Relaxed structures from a DFT study of the aqueous equilibrium [Sn(H2O)5]²⁺ + I⁻ ⇌ [SnI(H2O)5]⁺

They can include metastable forms and fragments. Learned potentials proposed many of the starting structures.

A dissolved species (6 H, 1 I, 3 O and 1 Sn atoms, charge +1, singlet), relaxed in B3LYP-D4 in a continuum of water:
11
pbc="F F F"
Sn -0.54 0.242 1.113
I -1.181 2.485 -0.601
O -2.305 -0.998 -0.158
O 1.737 1.281 1.301
O 0.69 -0.84 -0.572
H -2.225 -1.005 -1.127
H -2.358 -1.934 0.1
H 2.373 0.689 1.737
H 2.167 1.546 0.469
H 0.181 -1.115 -1.356
H 1.462 -0.351 -0.908

A dissolved species (10 H, 1 I, 5 O and 1 Sn atoms, charge +1, singlet), relaxed in B3LYP-D4 in a continuum of water:
17
pbc="F F F"
Sn 0.341 0.158 -0.258
I -2.272 -0.931 0.487
O -0.709 1.036 -2.395
O 0.497 -1.722 -2.012
O 0.398 0.887 2.388
O -0.68 2.519 0.283
O 1.285 -2.073 0.905
H -1.433 1.662 -2.226
H -1.099 0.342 -2.953
H -0.327 -1.918 -2.488
H 0.718 -2.545 -1.543
H -0.052 0.27 2.987
H 1.31 0.93 2.715
H -0.141 3.231 -0.098
H -0.471 2.526 1.234
H 0.627 -2.52 1.462
H 2.01 -1.853 1.512

A dissolved species (4 H, 1 I, 2 O and 1 Sn atoms, charge +1, singlet), relaxed in B3LYP-D4 in a continuum of water:
8
pbc="F F F"
Sn -0.584 0.869 -1.182
I -2.96 0.562 0.392
O -0.075 -1.374 -0.828
O 0.65 1.259 0.753
H -0.022 -1.69 0.093
H 0.647 0.567 1.44
H 0.756 -1.654 -1.253
H 1.589 1.461 0.584

A dissolved species (6 H, 1 I, 3 O and 1 Sn atoms, charge +1, singlet), relaxed in B3LYP-D4 in a continuum of water:
11
pbc="F F F"
Sn -0.909 -0.141 -0.865
I -1.526 -2.043 1.23
O 0.867 -1.745 -1.598
O 1.01 0.642 0.24
O -1.81 1.605 0.693
H 0.85 1.054 1.108
H 1.489 -2.054 -0.917
H -1.527 1.555 1.622
H 1.425 -1.364 -2.298
H -1.584 2.507 0.407
H 1.716 -0.015 0.378

A dissolved species (10 H, 1 I, 5 O and 1 Sn atoms, charge +1, singlet), relaxed in B3LYP-D4 in a continuum of water:
17
pbc="F F F"
Sn 0.349 0.134 -0.267
I -2.26 -0.958 0.48
O -0.703 0.987 -2.403
O 0.534 -1.732 -1.999
O 0.355 0.943 2.387
O -0.692 2.512 0.261
O 1.28 -2.093 0.903
H -1.359 1.681 -2.221
H -1.182 0.315 -2.915
H -0.271 -1.913 -2.512
H 0.724 -2.558 -1.524
H -0.13 0.365 2.997
H 1.255 0.988 2.748
H -0.146 3.224 -0.11
H -0.469 2.489 1.209
H 0.65 -2.492 1.525
H 2.063 -1.893 1.441

A dissolved species with 12 outer waters (30 H, 1 I, 15 O and 1 Sn atoms, charge +1, singlet), relaxed in B3LYP-D4 in a continuum of water:
47
pbc="F F F"
Sn -1.751 -1.682 -1.339
I -2.828 -3.407 0.783
O -0.18 -3.533 -1.867
O 0.051 -1.139 -0.067
O -2.775 0.224 -0.001
H -0.021 -0.367 0.574
H 0.343 -3.759 -1.065
H -2.653 0.096 0.971
H 0.471 -3.14 -2.509
H -2.21 1.012 -0.218
H 0.905 -0.988 -0.585
O 1.008 3.214 -1.743
H 0.876 2.952 -2.667
H 0.173 2.951 -1.278
O 2.605 1.378 2.111
H 3.12 0.594 2.357
H 2.81 1.529 1.157
O 2.336 -0.794 -1.321
H 2.646 0.124 -1.12
H 2.946 -1.411 -0.846
O -3.221 4.057 0.438
H -3.923 3.366 0.359
H -3.228 4.319 1.371
O 1.492 -2.187 -3.517
H 2.239 -2.665 -3.907
H 1.889 -1.605 -2.824
O 2.983 1.762 -0.604
H 2.284 2.327 -1.033
H 3.833 2.129 -0.892
O -2.315 -0.242 2.699
H -2.976 0.056 3.344
H -2.353 -1.214 2.729
O 3.741 -2.75 -0.02
H 2.906 -3.157 0.312
H 4.226 -2.481 0.774
O -0.013 0.891 1.619
H -0.617 0.598 2.328
H 0.898 1.028 1.981
O -1.16 2.401 -0.314
H -0.702 2.036 0.48
H -1.803 3.078 0.012
O -4.988 1.967 0.017
H -4.322 1.243 0.011
H -5.593 1.747 0.742
O 1.196 -3.623 0.57
H 0.915 -4.174 1.316
H 0.74 -2.762 0.68

A dissolved species with 12 outer waters (34 H, 1 I, 17 O and 1 Sn atoms, charge +1, singlet), relaxed in B3LYP-D4 in a continuum of water:
53
pbc="F F F"
Sn -0.104 0.228 -0.059
I -2.811 -0.88 0.489
O -0.778 0.985 -2.39
O 0.471 -1.666 -1.704
O 0.058 0.942 2.623
O -1.138 2.648 0.171
O 1.166 -1.785 1.32
H -1.551 1.604 -2.376
H -1.014 0.234 -2.987
H -0.114 -1.679 -2.498
H 0.41 -2.556 -1.277
H 0.14 0.132 3.175
H 0.968 1.309 2.523
H -0.268 3.123 0.097
H -1.464 2.797 1.092
H 0.956 -1.718 2.28
H 2.069 -1.408 1.202
O 0.452 -3.925 -0.158
H -0.449 -4.187 0.083
H 0.717 -3.253 0.519
O 2.924 -0.331 -1.953
H 2.582 0.559 -2.199
H 2.126 -0.905 -1.968
O -2.733 2.832 -1.996
H -2.276 2.884 -1.119
H -3.599 2.439 -1.808
O -3.604 -2.321 -2.806
H -3.495 -2.051 -1.874
H -3.631 -3.291 -2.778
O -1.271 -1.309 -3.765
H -2.14 -1.721 -3.526
H -1.13 -1.473 -4.71
O 0.239 -1.497 3.887
H 0.69 -1.741 4.709
H -0.57 -2.065 3.825
O -2.013 -2.956 3.414
H -2.293 -2.535 2.579
H -1.806 -3.871 3.168
O -1.937 2.735 2.787
H -1.199 2.086 2.911
H -1.679 3.519 3.294
O 3.451 -0.385 0.691
H 4.365 -0.669 0.84
H 3.33 -0.342 -0.299
O 1.411 3.544 -0.14
H 1.594 3.095 -0.995
H 1.86 2.993 0.541
O 1.715 2.13 -2.55
H 0.794 1.791 -2.667
H 1.933 2.601 -3.368
O 2.517 1.905 1.857
H 2.942 1.106 1.454
H 3.184 2.296 2.44
